Calculated properties

MACE-MPA-0 (machine-learned potential) predicts that Bi4 O4 Se1 Te1 in C2/m, monoclinic has a frequency of the lowest Γ-point optical mode (negative values denote imaginary frequencies) of 11.43 1/cm.
PET-OMat-S (machine-learned potential) gives RhCuAl4 in Cmmm a frequency of the lowest Γ-point optical mode (negative values denote imaginary frequencies) of -138.0 1/cm.
GGA-PBE gives Li1 Na1 Se1 in F-43m, cubic (-2.25% biaxial strain parallel to (001), zero out-of-plane strain) a frequency of the lowest Γ-point optical mode (negative values denote imaginary frequencies) of 202.5 1/cm and a mean high-frequency relative permittivity of 4.072.
GGA-PBEsol predicts that Ni1 V2 in Fm-3m, cubic has a frequency of the lowest Γ-point optical mode (negative values denote imaginary frequencies) of 229.6 1/cm.
PET-OMat-S (machine-learned potential) gives Ga4 Na1 in I4/mmm, tetragonal (-0.5% strain applied along the [001] axis) a frequency of the lowest Γ-point optical mode (negative values denote imaginary frequencies) of 48.69 1/cm.
CHGNet 0.3.0 (machine-learned potential) gives Be1 Si1 Zr1 in P63/mmc, hexagonal (-1.5% (10-10) biaxial strain) a frequency of the lowest Γ-point optical mode (negative values denote imaginary frequencies) of 93.25 1/cm.
SevenNet-0 (machine-learned potential) predicts that Ba3 Ga3 O14 Si2 V1 in P321, trigonal has a frequency of the lowest Γ-point optical mode (negative values denote imaginary frequencies) of 78.37 1/cm.
MACE-MPA-0 (machine-learned potential) predicts that a sheet of FeSe (+1% biaxial strain in its plane) has a frequency of the lowest Γ-point optical mode (negative values denote imaginary frequencies) of 103.4 1/cm.
GGA-PBE gives C15 ScAl2 a frequency of the lowest Γ-point optical mode (negative values denote imaginary frequencies) of 158.4 1/cm.
GGA-PBEsol gives Bi3 Lu4 P1 in Pm-3m, cubic a frequency of the lowest Γ-point optical mode (negative values denote imaginary frequencies) of 20.17 1/cm.
GGA-PBEsol predicts that ordered Ge1.5Si1.5N4 in P-6, hexagonal (-1.2% (0001) biaxial strain) has a frequency of the lowest Γ-point optical mode (negative values denote imaginary frequencies) of 131.5 1/cm and a mean high-frequency relative permittivity of 4.696.
MACE-MPA-0 (machine-learned potential) predicts that K1 O6 Ti1 Zr2 in P4/mmm, tetragonal has a frequency of the lowest Γ-point optical mode (negative values denote imaginary frequencies) of -285.8 1/cm.
PET-OMat-S (machine-learned potential) gives ordered Mg0.25Cd0.25Zn0.5S in Amm2, orthorhombic a frequency of the lowest Γ-point optical mode (negative values denote imaginary frequencies) of 56.62 1/cm.
GGA-PBE predicts that ordered W0.75Mo0.25O3 in P4, tetragonal (-0.75% (001) biaxial strain) has a frequency of the lowest Γ-point optical mode (negative values denote imaginary frequencies) of -204.0 1/cm.
MACE-MPA-0 (machine-learned potential) predicts that Ga1 In2 O6 Sc1 in P-6m2, hexagonal has a frequency of the lowest Γ-point optical mode (negative values denote imaginary frequencies) of 75.21 1/cm.
PET-OMat-S (machine-learned potential) predicts that C1 Si14 Sn1 in P-42m, tetragonal has a frequency of the lowest Γ-point optical mode (negative values denote imaginary frequencies) of 84.40 1/cm.
r2SCAN+rVV10 gives ordered GaSe0.5S0.5 in P-6m2, hexagonal a frequency of the lowest Γ-point optical mode (negative values denote imaginary frequencies) of 21.01 1/cm.
PET-OMat-S (machine-learned potential) predicts that Al2 Li3 Ni1 O6 in C2/m, monoclinic has a frequency of the lowest Γ-point optical mode (negative values denote imaginary frequencies) of 194.4 1/cm.
SevenNet-0 (machine-learned potential) predicts that Al3 As2 In3 Sb4 in Cm, monoclinic has a frequency of the lowest Γ-point optical mode (negative values denote imaginary frequencies) of 36.86 1/cm.
PET-OMat-S (machine-learned potential) predicts that Mo1 Pt1 in P-6m2, hexagonal (-3% biaxial strain parallel to (0001), zero out-of-plane strain) has a frequency of the lowest Γ-point optical mode (negative values denote imaginary frequencies) of 152.8 1/cm.
SevenNet-0 (machine-learned potential) gives wurtzite GaN in P63mc (at 5 GPa) a frequency of the lowest Γ-point optical mode (negative values denote imaginary frequencies) of 133.6 1/cm.
GFN1-xTB (tight binding) gives rock salt SiC (+2% (001) biaxial strain) a frequency of the lowest Γ-point optical mode (negative values denote imaginary frequencies) of 124.8 1/cm.
rVV10 gives ordered W0.5Mo0.5SeTe in P3m1, trigonal (+2.25% biaxial strain parallel to (0001), zero out-of-plane strain) a frequency of the lowest Γ-point optical mode (negative values denote imaginary frequencies) of 12.67 1/cm.
GGA-PBE predicts that MgCd2SSe2 in Imm2 has a frequency of the lowest Γ-point optical mode (negative values denote imaginary frequencies) of 44.70 1/cm.
GGA-PBE predicts that ordered Sn0.25Ge0.75O2 in Cmmm, orthorhombic (-4.5% strain applied along the [001] axis) has a frequency of the lowest Γ-point optical mode (negative values denote imaginary frequencies) of 105.9 1/cm, a mean high-frequency relative permittivity of 4.445 and a directionally averaged long-wavelength refractive index of 2.108.
PW91 gives hcp Ru in P63/mmc (-2.4% biaxial strain in the (10-10) plane, other dimensions held) a frequency of the lowest Γ-point optical mode (negative values denote imaginary frequencies) of 205.3 1/cm.
PET-OMat-S (machine-learned potential) gives cubic Laves phase TiCo2 a frequency of the lowest Γ-point optical mode (negative values denote imaginary frequencies) of 52.02 1/cm.
PBE+D3 predicts that Cl1 Na1 (+3% strain applied along the [111] axis) has a frequency of the lowest Γ-point optical mode (negative values denote imaginary frequencies) of 142.8 1/cm, a mean high-frequency relative permittivity of 2.491, a directionally averaged long-wavelength refractive index of 1.578 and an optical anisotropy Δn (n_e − n_o) of 0.003. In experiments on unstrained Cl1 Na1 (Fm-3m), the electronic permittivity is 2.33 (290 K). In experiments on unstrained Cl1 Na1 (halite, cubic, Fm-3m), the refractive index is 1.544 (at 589 nm).
GGA-PBEsol gives Ga2 Nb1 O8 Sb1 in Cm, monoclinic (at the lattice parameters of Al2NbSbO8) a frequency of the lowest Γ-point optical mode (negative values denote imaginary frequencies) of 93.45 1/cm, a mean high-frequency relative permittivity of 4.283 and a directionally averaged long-wavelength refractive index of 2.070.
PBE+D3(BJ) predicts that L12 NbRu3 in Pm-3m (-1.6% biaxial strain in the (001) plane) has a frequency of the lowest Γ-point optical mode (negative values denote imaginary frequencies) of 147.2 1/cm.
GGA-PBEsol predicts that In2GaAlS6 in P-6m2 has a frequency of the lowest Γ-point optical mode (negative values denote imaginary frequencies) of -120.3 1/cm.
PET-OMat-S (machine-learned potential) predicts that Fe3 Mn1 Si4 Y4 in P-4m2, tetragonal has a frequency of the lowest Γ-point optical mode (negative values denote imaginary frequencies) of 56.53 1/cm.